Compound, Space group, System, Theory, Remark, Result
tetragonal HfTiMnNi, P4mm, lattice parameters set to HfTiMnRh values, MS-PBEl, -, density of states within about 0.2 eV of the Fermi level 0.672 states/eV per atom; mean Fermi velocity 3.511 10⁵ m/s
hexagonal HfTiCSb, P-6m2, lattice parameters set to HfZrCSb values, r²SCAN, -, resistivity at 300 K 45.4 μΩ cm
rhombohedral MgGa4As4Se, R3m, -, TPSS, -, mean electron mass 0.04 electron masses
cubic CsRbKIrBr6, F-43m, -, r²SCAN, -, energy of formation -1.47 eV per atom
rhombohedral Mg2Cd4ZnTe7, R3m, -, HSE, -, calculated band gap 1.82 eV
GeF4, I-43m, at 1 GPa, HSE06+D3, -, lowest optical phonon at the zone centre (negative if imaginary) 145.6 cm⁻¹
Co2Si, Fm-3m, "+2% biaxial strain in the (001) plane, other dimensions held", GGA-PBEsol, without LO-TO splitting, top optical phonon 407 cm⁻¹
hexagonal YTeF, P63mc, -, r²SCAN, -, static permittivity 14.4